Q: What does SCAN give for the (11-20) surface of InGaAlAs3 in P3m1 (8.2 Å film) (remark: doubtful: it includes the strain energy of another functional's geometry)?
A: The surface energy is 0.65 J/m2.

Q: What does MACE-MPA-0 (machine-learned potential) give for AlTiSiN(11-20) surface in #186 (thickness t = 7.1 Å) (remark: doubtful: the cells may differ in a second way, such as a distortion that only some of them made, so their differences needn't come from the stated change)?
A: The surface energy is 0.94 J/m2.

Q: What does r2SCAN+SOC give for SrRuIrGa2(100) surface in #119 (thickness t = 10.6 Å) (remark: doubtful: it includes the strain energy of another functional's geometry)?
A: The surface energy is 1.55 J/m2.

Task: estimate the MACE-MPA-0 (machine-learned potential) result for the (110) surface of Ir2PtNiAl4 in P4mm (8.3 Å film).
Answer: surface energy 1.53 J/m2

Task: estimate the N12-SX result for the (11-20) surface of HgGaSbTe in R3m (8.9 Å film) (remark: doubtful: it includes the strain energy of another functional's geometry).
Answer: surface energy 0.25 J/m2

Task: estimate the MS-PBEl result for the (10-10) surface of HfNb2C3 in P-3m1 (11.0 Å film) (remark: doubtful: it includes the strain energy of another functional's geometry).
Answer: surface energy 3.50 J/m2

Q: What does SevenNet-l3i5 (machine-learned potential) give for W5Ag(010) surface in #65 (thickness t = 13.9 Å)?
A: The surface energy is 5.48 J/m2.

Task: estimate the MEAM (force field) result for CrNi4(001) surface in #87 (thickness t = 6.9 Å).
Answer: surface energy 1.92 J/m2

Q: What does vdW-DF-C09 give for RbGeF2Cl(010) surface in #11 (thickness t = 9.0 Å) (remark: doubtful: it includes the strain energy of another functional's geometry)?
A: The surface energy is 0.29 J/m2.

Q: What does DFT-PBEsol give for ThIrBi(110) surface in #216 (thickness t = 12.0 Å)?
A: The surface energy is 1.14 J/m2.

Task: estimate the EAM (force field) result for Fe3Pt2Pd(001) surface in #10 (thickness t = 19.6 Å).
Answer: surface energy 2.59 J/m2

Q: What does PET-OMat-S (machine-learned potential) give for Ta3NbC(110) surface in #12 (thickness t = 9.4 Å)?
A: The surface energy is 2.84 J/m2.

Task: estimate the DFT (LDA) result for Mg2Sc6N(111) surface in #225 (thickness t = 20.9 Å) (remark: doubtful: it includes the strain energy of another functional's geometry).
Answer: surface energy 1.42 J/m2

Task: estimate the DFT (LDA) result for the (110) surface of MoFe2Pt3 in P4/mmm (7.6 Å film) (remark: doubtful: it includes the strain energy of another functional's geometry).
Answer: surface energy 3.08 J/m2

Q: What does r2SCAN+D3(BJ)-ATM give for the (101) surface of Sc3Ir2Zn in P4/mmm (12.1 Å film)?
A: The surface energy is 2.38 J/m2.

Task: estimate the HISS result for the (010) surface of VMo in Pmmn (13.0 Å film) (remark: doubtful: it includes the strain energy of another functional's geometry).
Answer: surface energy 3.22 J/m2